First-principles data

formula	case	theory	remark	result
isolated slab with 8 metal-atom layers built from bulk P21/c HfO$_2$ in the ($\bar{1}$01) orientation	surface loading of 3 NH$_3$ for every 35 Å² of each face	one-shot HSE06 on r²SCAN+rVV10 orbitals and geometries	not checked against measurements; some molecules are loosely bound and turn easily; sensitive to the arrangement of H; the k-mesh can miss a band edge	electron affinity from the bulk CBM, averaged over both surfaces -0.30 eV
β-Si$_3$N$_4$(0001) with surface densities of 6.0 nm⁻² for NH$_2$ and 6.0 nm⁻² for NH	band of the N-H stretch of hydrogen-bonded NH bonded to two Si (the higher in wavenumber of 2 such; one mode per cell) at the reacting site before the step N-H* + N-Hf(NH2)3* → (N)2Hf(NH2)2* + NH3 (earlier: HfCl4 binds at N-H and loses Cl as HCl, then NH3 replaces the grafted group's Cl with NH2, releasing HCl (three times)), slab model with a cell area of 1.5 nm²	rev-vdW-DF2	such values missed their lab check in r2SCAN+rVV10	harmonic vibrational wavenumber ν̃ 3200 cm⁻¹